Simulation summary

At the PBEsol+DMFT level, Co5Pd3 (I4/mmm) shows a maximum long-time d-shell magnetic moment in the paramagnetic phase of 1.616 Bohr magnetons and a max. instantaneous d moment of 1.890 Bohr magnetons.

At the GGA-PBEsol level, In<sub>3</sub>GaAsSb<sub>3</sub> (11-20) (No. 160) (4.5 Å thick layer) shows a surface formation energy of 0.39 J m⁻².

According to vdW-DF3-opt1, the (100) surface of MgHfBi (P4/nmm) (10.8 Å film) has a WF of 4.08 eV.

At the r2SCAN meta-GGA level, a Zn<sub>Sn</sub> center in Ba<sub>2</sub>Au<sub>7</sub>Sn (No. 115) (1 out of 4) shows a density of electronic states g(E) within roughly 0.4 eV on either side of the Fermi level of 0.325 states/eV per atom.

According to GW (G0W0 from r2SCAN), Cu2CdSiS2Se2 (C2) has a theoretical largest E<sub>g</sub> near the Fermi energy of 1.469 eV and a theoretical electronic gap between occupied and empty levels of 1.469 eV.

At the r2SCAN meta-GGA level, a Sr<sub>La</sub> center (8-fold site) in La<sub>3</sub>Pd<sub>2</sub>Sn<sub>4</sub> (No. 12) (1 out of 12) shows a substitution energy E<sub>sub</sub> of 0.44 eV.

According to rVV10, a freestanding sheet of ZrSeTe (No. 11) (2-layer-thick film) has a WF of 5.13 eV.

According to r2SCAN meta-GGA, a Bi<sub>Si</sub> center in Pt<sub>5</sub>PbSi (No. 123) (1 out of 4) has a density of electronic states g(E) within roughly 0.4 eV on either side of the Fermi level of 0.241 states/eV per atom.

At the HSE06 hybrid DFT level, Hg2STe (I-42d) shows a theoretical electronic band gap of 0.00 eV.

According to HSE06 hybrid DFT, a neutral Pt vacancy (site 1 of 4) in Pt9Sn2Bi (P4/mmm) (24-atom cell) has a density of electronic states g(E) within roughly 0.4 eV on either side of the Fermi level of 0.313 states/eV per atom.

According to r2SCAN+rVV10, the (111) surface of Ni6Zn2N (Fm-3m) (8.3 Å film) has a density of electronic states g(E) within roughly 0.2 eV on either side of the Fermi level of 0.515 states/eV per atom.

At the r2SCANh level, a Ge<sub>Al</sub> center in CsAlTe<sub>2</sub> (No. 140) (1 out of 8) shows a theoretical largest E<sub>g</sub> near the Fermi energy of 1.024 eV, a theoretical electronic gap between occupied and empty levels of 0.684 eV, a total spin magnetic moment of the cell of 1 Bohr magnetons and a highest spin magnetic moment among all atomic sites of 0.140 Bohr magnetons.

According to mBEEF, a v<sub>Fe</sub><sup>0</sup> center (next to 6 Fe and 2 Ti) in TiFe<sub>7</sub> (No. 229) (32-atom supercell) (remark: doubtful) has a density of electronic states g(E) within roughly 0.4 eV on either side of the Fermi level of 0.761 states/eV per atom, an electron spin polarization in an energy window around E<sub>F</sub> of -48.45 %, a total spin magnetic moment of the cell of 60.69 Bohr magnetons and a highest spin magnetic moment among all atomic sites of 2.744 Bohr magnetons.

At the GGA-PBEsol level, Al<sub>3</sub>GaP<sub>2</sub>As<sub>2</sub> (No. 2) shows a heat of formation of -0.23 eV/atom.

At the HSE06 hybrid DFT level, Y<sub>2</sub>GaTe (11-20) (No. 166) (10.1 Å thick layer) shows a theoretical electronic band gap of 0.00 eV.

At the r2SCAN meta-GGA level, a v<sub>Te</sub><sup>0</sup> center in Pb<sub>3</sub>Se<sub>2</sub>Te (No. 164) (24-site supercell, all Δμ = 0 relative to the elemental phases) shows an E<sub>form</sub> of 2.43 eV.

At the vdW-DF-cx level, a (100) surface slab of SrPd<sub>2</sub>Si<sub>2</sub> (approximately 8 Å thick) shows a density of electronic states g(E) within roughly 0.2 eV on either side of the Fermi level of 0.623 states/eV per atom.

According to r2SCAN meta-GGA, a (001) surface slab of Pd<sub>4</sub>Au<sub>5</sub> (~12 Å slab cut parallel to the {100} planes of the cubic parent structure) has a WF of 5.16 eV.

According to r2SCAN meta-GGA, a v<sub>Ba</sub><sup>0</sup> center in BaCa<sub>3</sub>Se<sub>4</sub> (No. 123) (32-atom supercell) has a mean outward NN displacement Δr around the defect of -0.051 Å and a maximum change in position of a host atom of 0.082 Å.

According to revTPSS, K2NiF4-type Ca<sub>2</sub>SiO<sub>4</sub> (No. 139) has a theoretical electronic band gap of 4.40 eV.

At the PBEsol+D3(BJ) level, Cs<sub>5</sub>H<sub>4</sub>Br (No. 12) shows a theoretical largest E<sub>g</sub> near the Fermi energy of 2.755 eV and a theoretical electronic gap between occupied and empty levels of 2.755 eV.

At the r2SCAN meta-GGA level, PdAuIn<sub>2</sub> (110) (No. 123) (9.4 Å thick layer) shows a surface formation energy of 0.60 J m⁻².

At the r2SCAN+rVV10 level, a Bi<sub>Se</sub> center in Hg<sub>2</sub>Zn<sub>2</sub>S<sub>3</sub>Se (No. 8) (1 out of 4) (remark: doubtful: it includes the strain energy of another functional's geometry) shows a substitution energy E<sub>sub</sub> of 2.62 eV.

According to TASK, a freestanding sheet of Sb<sub>6</sub>Se<sub>4</sub>Te<sub>5</sub> (No. 12) (1L) has an ionisation energy of 4.92 eV.

At the r2SCAN meta-GGA level, a v<sub>Hf</sub><sup>0</sup> center in Hf<sub>2</sub>IrAl<sub>3</sub> (No. 166) (24-atom supercell) shows a density of electronic states g(E) within roughly 0.4 eV on either side of the Fermi level of 0.596 states/eV per atom.

At the r2SCAN+rVV10 level, Ni substituting for Ta in wolframite-type ScTaO4 (P2/c) (1 in 4) shows a total spin magnetic moment of the cell of 1 Bohr magnetons and a highest spin magnetic moment among all atomic sites of 0.351 Bohr magnetons.

According to optB88-vdW, a neutral In vacancy in BaAg2InSe4 (I-42m) (32-atom cell, from the pure elements) (remark: doubtful: it includes the strain energy of another functional's geometry) has an E<sub>form</sub> of 3.50 eV.

At the HSE06 hybrid DFT level, TiTaNi<sub>2</sub>Si<sub>2</sub> (010) (No. 38) (3.9 Å thick layer) shows a WF of 4.53 eV.

At the vdW-DF-cx level, an As<sub>Ga</sub><sup>0</sup> center (next to 3 P and 1 Sb) in Ga<sub>4</sub>PAsSb<sub>2</sub> (No. 160) (32-site supercell, all Δμ = 0 relative to the elemental phases) (remark: doubtful: it includes the strain energy of another functional's geometry) shows an E<sub>form</sub> of 1.71 eV.

According to HSE06 hybrid DFT, Ta<sub>2</sub>NbWC<sub>4</sub> (11-20) (No. 160) (6.2 Å thick layer) has a theoretical electronic band gap of 0.00 eV.

At the DFT-LDA level, Br substituting for Se in Cs4KCuO2Se (P4/mmm) (1 in 4) (remark: doubtful: the moment doesn't fit the electron count, so bands are partly filled on this k-mesh) shows a total spin magnetic moment of the cell of 0.709 Bohr magnetons and a highest spin magnetic moment among all atomic sites of 0.053 Bohr magnetons.

According to r2SCAN+D3(BJ), a freestanding sheet of TaTe<sub>2</sub> (No. 160) (3-layer-thick film) has a WF of 5.06 eV.